Calculated properties

We ran HSE06 + SOC on MgHg₂Te₃ (Cc) and found that its Seebeck coefficient S of the undoped material in its most conductive direction at 600 K is -464 μV/K, its Seebeck coefficient S of the undoped material in its most conductive direction at 900 K is -304 μV/K, its intrinsic Seebeck coefficient along the second most conductive axis at 600 K is -463 μV/K, its intrinsic Seebeck coefficient along the second most conductive axis at 900 K is -301 μV/K, its Seebeck coefficient S of the undoped material at 600 K along the principal axis of lowest conductivity is -463 μV/K and its Seebeck coefficient S of the undoped material at 900 K along the principal axis of lowest conductivity is -304 μV/K. When TaTe4 (P4/mcc) is calculated with HSE06 + SOC, the thermoelectric power of the undoped crystal at 300 K is -4 μV/K, the thermoelectric power of the undoped crystal at 600 K is -8 μV/K and the thermoelectric power of the undoped crystal at 900 K is -11 μV/K. When Y₂Ti₂O₅S₂ (YTOS) (I4/mmm) is calculated with r²SCAN + SOC (remark: The undoped crystal's own electrons and holes change the coefficient by 10 μV/K or more up to 10¹⁸ per cm³ at 900 K, and the second set's often at heavier doping and lower temperature too. Those values hang on the gap, and on giving electrons and holes the same relaxation time. r2SCAN usually makes a gap too narrow. HSE06 gives these bands a gap of 1.91 eV), the thermoelectric power of the undoped crystal at 600 K is -148 μV/K and the thermoelectric power of the undoped crystal at 900 K is -157 μV/K. We ran HSE06 + SOC on K₅Te₃ (I4/m) and found that its Seebeck coefficient S_a of the undoped material at 600 K is 834 μV/K, its Seebeck coefficient S_a of the undoped material at 900 K is 627 μV/K, its thermoelectric power of the undoped crystal parallel to the c axis at 600 K is -648 μV/K and its thermoelectric power of the undoped crystal parallel to the c axis at 900 K is -437 μV/K.